First-principles data

rev-vdW-DF2 predicts that Cu(cod) adsorbed on Al-terminated θ-CuAl2(001) (cod: 1,5-cyclooctadiene) has a total net Bader charge summed over the adsorbate atoms of -1.86 e, a work-function difference between the surface with and without the adsorbate, one adsorbate per 1.46 nm² of -0.46 eV and a maximum harmonic vibrational wavenumber of the adsorbate of 3031 cm-1. ωB97M-V/SMD//B3LYP-D4 gives F⁻ attack on a Sn(OH)3-OSn(OH)3 cluster representing SnO2 with Sn–O bond rupture in aqueous medium (extra explicit waters: 2, etchant: 1 M, path: new group binds to the metal first) (remark: this method missed its lab check; includes the metal's uptake of water; the metal may hold too few waters; forms with a further bridge, which can be much lower, were left out) a ΔE_elec of the reactant complex vs. separated reactants of -135.8 kJ/mol, an electronic energy of the first transition structure (Sn–F formation accompanied by H transfer) measured from the reactants at infinite separation of -122.3 kJ/mol, an electronic energy change from separated reactants to the intermediate in which the metal has gained a ligand other than water and the bond is still intact of -189.2 kJ/mol, an Eel(TS2, Sn–O cleavage) − Eel(separated reactants) of -143.7 kJ/mol and a ΔE_elec of the product complex vs. separated reactants of -153.9 kJ/mol. a collision-limit estimate on ωB97M(2)//PBE0-D3(BJ) predicts that the gas-phase reaction GeCl3(hfac) → GeCl3 + hfac (hfac: hexafluoroacetylacetonato) (remark: not checked against measurements) has an upper bound on log10(k∞/s⁻¹) at 200 °C of -12.5, an upper bound on log10(k∞/s⁻¹) at 300 °C of -6.7 and an upper bound on log10(k∞/s⁻¹) at 400 °C of -2.6. r²SCAN+rVV10 predicts that the reaction Si-O + H2O → Si-OH + H-O of one molecule with one Si-O bond in OH-containing amorphous SiO2 (OH/Si molar ratio 1/6, cell composition Si36O75H6) (single typical site: bond length 1.61 Å, Si under attack with 4 O neighbors, departing O with 2 Si neighbors and a bond angle of 171°) (remark: the glass is a bond-switching model) has a ZPE correction to the energy of the reactant complex (relative to the isolated molecule and pristine glass) of 0.12 eV and a ΔZPE of reaction (vs. free molecule + bare glass) of 0.09 eV. scalar-relativistic r²SCAN predicts that a single gas-phase pair of neutral Ga and Zr atoms (most stable electronic state found within the spin-unrestricted approach) has a twice the total spin projection (2S_z) at 1.3 Å of 1, a twice the total spin projection (2S_z) at 1.4 Å of 1, a twice the total spin projection (2S_z) at 1.5 Å of 1, a twice the total spin projection (2S_z) at 1.6 Å of 1, a twice the total spin projection (2S_z) at 1.8 Å of 1 and a twice the total spin projection (2S_z) at 2 Å of 5. optB88-vdW//rev-vdW-DF2 gives SiCl3CH3(ads) on Mo5Si3(110) with Si termination (remark: the same calculation in rev-vdW-DF2 missed its lab check) an Ead (negative = bound) of -0.53 eV and an E_form using CH4, SiH4, HCl and H2 gases as references of -2.99 eV. rev-vdW-DF2//r²SCAN+rVV10 predicts that the reaction O-H* + HfCp(NMe2)3 → O-Hf(NMe2)3* + CpH (HfCp(NMe2)3 = (cyclopentadienyl)tris(dimethylamido)hafnium) on amorphous SiO2 with 4.1×10¹⁴ OH/cm² (supercell area of 1.45 nm²) (remark: not checked against measurements; includes a surface proton's move; one patch of a glass that a learned potential made; the slab has a lower form) has a ΔE_rxn (separated reactants → adsorbed products) of -0.95 eV, an E(separated products) − E(separated reactants) of -0.65 eV and an energy cost of desorbing the volatile by-product of 0.30 eV. transition-state theory on r²SCAN+rVV10 predicts that RuO4 adsorbed on bare TiN(100) (1.16 nm² cell, gas at 10 Pa) (remark: not checked against measurements; the adsorbed molecule has a nearly broken bond) has a log10 of the equilibrium fractional coverage by the intact molecule at 250 °C, ignoring reactions of 0.0. r²SCAN with a full core hole gives an O atom (neighbours Ga at 1.84 Å (which has 4 O), Zn at 1.94 Å (4 O), In at 2.03 Å (6 O)) in amorphous indium gallium zinc oxide with an atomic ratio of In:Ga:Zn = 2:1:1 (quenched sample no. 3, free of defects, convolved with a 1 eV broadening function, energies calibrated on the observed peak of ZnO) (remark: not checked against measurements; a learned potential made the glass) an O K-edge σ_abs at peak 1 of 2 of 0.86 Mb and a X-ray absorption cross-section σ at the 2nd of 2 O K-edge peaks of 0.99 Mb. rev-vdW-DF2 gives the dissociation of cyclo[CH(SiCl3)CHCHCHCH]* into cyclo[CH(SiCl2)CHCHCHCH]* and Cl* on the Si-terminated (112) surface of tetragonal MoSi2 (remark: this method missed its lab check) a forward barrier Ea,fwd, referenced to the adsorbed reactant of 1.63 eV and an ETS − E(gas-phase reactant) of -0.28 eV. RPBE on r²SCAN geometries predicts that substitutional Nb solute on the Ag site at a coherent (111) twin boundary in Ag (space group Fm-3m) (remark: not checked against measurements) has an E_seg at the site nearest the fault plane, negative for binding of 0.036 eV and a ΔE_seg (most favorable site near the fault, negative = segregation favored) of 0.008 eV. ωB97M-V//ωB97X-D3(BJ) gives the gas-phase dissociative electron attachment e⁻ + n-C3F7 → CF3CF2CF + F⁻ (parent molecule: heptafluoropropyl radical) (remark: not checked against measurements) a 0 K thermochemical limit for the reaction of 1.39 eV. r²SCAN+rVV10 predicts that the reaction N-H* + PH3 → N-PH2* + H2 on amorphous Si3N4, surface groups: 4.3 NH2/nm² + 4.3 NH/nm² (supercell area of 1.16 nm²) (remark: this method missed its lab check on barriers; its edge-sharing tetrahedra may be unusually reactive; one patch of a glass that a learned potential made; the slab has a lower form) has an activation barrier from the adsorbed state of 2.38 eV and an ETS relative to the separated reactants of 2.04 eV. r²SCAN on r²SCAN+rVV10 geometries gives a C atom (in CH3Ga; bonded to 3 H and Ga) of reacted GaMe3 (split into CH3Ga (on Rh) and 2 × CH3 (on Rh)) on bare Rh(111) (coverage 1.01 per nm²) (remark: other products may be lower) a ground-state q_Bader(C) of -0.34 e, a QTAIM charge of C in the presence of the core hole, including the hole's charge of -1.21 e and an adsorbate Bader electron gain in the core-hole state (overstates charge transfer) of 0.81. r²SCAN+rVV10 gives the reaction Si-O + H2 → Si-H + H-O of one molecule with one Si-O bond in amorphous silicon oxycarbide with 9% C and no H (modelled as Si42C10O64) (at one 1.63 Å bond picked as typical, with the attacked Si bonded to 4 O, and the leaving O to 2 Si at an angle of 134° to the bond) (remark: this method missed its lab check on reaction energies; the glass is a bond-switching model) a reaction energy relative to the gas-phase molecule and the pristine glass (negative = exothermic) of 1.65 eV. r²SCAN+rVV10+SOC gives Cr on B's site in free-standing monolayer h-BN (remark: such values missed their lab check) a transition level ε(+/0) measured from the VBM of -0.27 eV, an absolute (+1/0) transition level (vacuum level = 0) of -6.32 eV, an acceptor ionization energy (0/-) of 4.54 eV and an absolute (0/-1) transition level (vacuum level = 0) of -1.50 eV. r²SCAN gives oxygen atom at a regular site near the amorphous SiO2/amorphous InGaZnO4 interface (4.2 Å into the amorphous InGaZnO4 from interface 1, total charge +1, reaction: O-H → H on another O, sought towards the channel's middle) (remark: one path at one site in one model; the reactants have a lower arrangement; only H's modes are counted, with one too many at the saddle; not checked against measurements) a vibrational zero-point term in the forward activation barrier for ¹H of -0.124 eV, a ZPE correction to the forward barrier (D) of -0.088 eV, a ΔZPE of the reverse barrier with hydrogen of -0.121 eV, a zero-point energy correction to the reverse barrier for deuterium of -0.085 eV, a ΔZPE of reaction for H of -0.004 eV and a ZPE correction to the reaction energy (D) of -0.003 eV. r²SCAN+rVV10 gives dicarbonyl(cyclopentadienyl)cobalt adsorbed on a full inhibitor layer of butanethiol (bound by BuSH → C4H9S* + ½ H2; 5.7 per nm²) on bare Ru(0001) (1.57 nm² cell) (remark: not checked against measurements) a molecular ΔE_ads (negative for binding) of -0.40 eV. PBEsol + Boltzmann transport with electron-phonon scattering gives rock-salt TaC (space group Fm-3m) (remark: the same calculation in r2SCAN missed its lab check on Hall coefficients for a constant mean free path; the phonons aren't converged) a 295 K ordinary Hall coeff. (low field, − for electrons, + for holes) of -0.984 ×10⁻¹⁰ m³/C and a phonon-limited μH(295 K) of 6.4 cm2/V·s. GGA-PBEsol predicts that the perovskite phase of SrTiO3 (SG R3c, σij = 0, pseudocubic a ≤ b ≤ c) (remark: not checked against measurements; functionals disagree on whether it's polar; its symmetry isn't settled; omits the quantum motion that keeps real SrTiO3 non-polar) has a mean Ti polar displacement ⟨ua⟩ of 0.050 Å, an average b-axis polar displacement of titanium atoms of 0.050 Å and an avg. Ti polar shift ∥ c of 0.052 Å. ωB97X-D3(BJ) predicts that the gas-phase formation of RhH(PF3)2 and SiHCl3 from RhCl(PF3)2 and SiH2Cl2 via ligand exchange has a first reactant's reacting Rh–Cl bond length of 2.26 Å, a Mayer's bond order for the reacting rhodium-chlorine bond in the first-listed reactant of 0.86, a Hirshfeld charge of Rh in the first reactant of 0.13 e, a separation between the Si and H atoms of the second reactant's reacting bond of 1.47 Å, a BO_Mayer(Si–H) of the reacting bond in reactant 2 of 0.94 and a q(Si) (Hirshfeld, second reactant) of 0.35 e. RPBE + Boltzmann transport gives fluorite-type NiSi2 (remark: the same calculation in r2SCAN missed its lab check) a phonon-limited electron mean free path at 295 K, calculated as ρλ divided by the phonon-limited resistivity of 10.9 nm and an electronic mean free path at 295 K, weighted by contribution to the current of 12.3 nm. r²SCAN-D4//ωB97X-D3(BJ) predicts that dissociative electron capture by gaseous AsFBr2 to give AsBr2⁻ and atomic fluorine (remark: not checked against measurements; a ground state's spin is unsure) has a 0 K thermochemical limit for the reaction of 2.67 eV. GGA-PBEsol predicts that the band of the Si-Si stretch of SiH3 bonded to Si (mixed with the motion of the slab's own bonds; one mode per cell) at the reacting site after the step Si2H6(g) → Si2H5* + H* (at the two atoms of one dimer (bare Si and bare Si)) on otherwise H-passivated Si(001)-(2×1) surface (simulation cell of 2.4 nm²) (remark: not checked against measurements; the product may have lower forms) has a surface-normal component of the infrared intensity per cell of 0.0 km/mol. r²SCAN ΔSCF on HSE06 geometries predicts that the mean line of the regular Ga atoms inside the Al0.25Ga0.75As in a stack of fully strained Al0.25Ga0.75As on (001) GaAs (remark: one small model of the interface; the alloy is an ordered stand-in; includes this model's interface dipole) has an EB(Ga 2p, solid, from GaAs VBM) − EB(Ga 2p, GaCl3 gas, from E_vac) of -9.39 eV. LAK gives Pd5GaP (space group P4/mmm) (r2SCAN structure) (remark: the lattice has imaginary phonons at 295 K in one or more functionals) a specific Sharvin conductance, (001) plane of 0.246 ×10¹⁵ S/m², a specific Sharvin conductance, (100) plane of 0.192 ×10¹⁵ S/m², a specific Sharvin conductance, (110) plane of 0.200 ×10¹⁵ S/m², a specific Sharvin conductance, (101) plane of 0.203 ×10¹⁵ S/m² and a specific Sharvin conductance, (111) plane of 0.199 ×10¹⁵ S/m². GGA-PBEsol gives Mg/Hf co-substituted wurtzite GaN with cation-site fractions of 8.33% Mg and 8.33% Hf ((0001) film, 0% biaxial strain, one Ga40Mg4Hf4N48 SQS, single-domain) (remark: the same calculation in r2SCAN+rVV10 missed its lab check) a piezoelectric modulus d33,f of a laterally clamped film along the surface normal of 4.03 pm/V. RPBE on r²SCAN geometries gives zinc interstitial in amorphous W2N (optimized from starting points in the largest free-volume pockets, avg. over sites) (remark: the same calculation in r2SCAN missed its lab check; a learned potential made the glass; single hops understate the barrier to diffusion) a minimum migration energy for one hop of 1.34 eV and a solution energy at the saddle point of the lowest-barrier hop, relative to bulk Zn of 1.94 eV. RPBE//rev-vdW-DF2 gives HfSi(111) surface (space group Pnma) (outer planes as cut: Si/Hf/Hf/Si at depths of 0.0/0.3/0.6/0.9 Å, axes: 6.9 × 3.8 × 5.2 Å) (remark: not checked against measurements) a work function φ of 3.93 eV. HSE06 on r²SCAN geometries predicts that an O atom (bonded to 1 In, 1 Ga and 1 Zn; to 1 In, 1 Ga and 2 Zn without the defect; 3.62 Å from the defect) at interstitial H (charge -1; as a hydroxyl; nearest metals Ga at 2.3 Å, Zn at 2.4 Å, Zn at 2.5 Å, Zn at 2.5 Å and In at 3.1 Å) in amorphous indium gallium zinc oxide with an atomic ratio of In:Ga:Zn = 1:1:2 (remark: such values missed their lab check; a learned potential made the glass; it may ionize in a larger cell; metals trap two of the electrons, and in HSE06 such forms are almost never as stable as charge +1) has a NQCC C_Q for ¹⁷O of 4.61 MHz. ωB97M-V//ωB97X-D3(BJ) predicts that the gas-phase dissociative ionization e⁻ + BCl3(OMe2) → BCl3 + Me2O⁺ + 2 e⁻ (remark: not checked against measurements) has a 0 K thermochemical limit for the reaction of 10.28 eV. r²SCAN+rVV10 gives the reaction Si-C + H2 → Si-H + H-C of one molecule with one Si-C bond in a-SiC:H with 42 at.% H (modeled as Si40C44H60) (at one 1.88 Å bond picked as typical, with the attacked Si bonded to 4 C, and the leaving C to 2 H and 2 Si at angles of 107°, 108° and 111° to the bond, before the molecule comes) (remark: the glass is a bond-switching model) a net atomic charge on the attacked Si (Bader) of 2.72 e and a net Bader charge on the departing C of -1.46 e.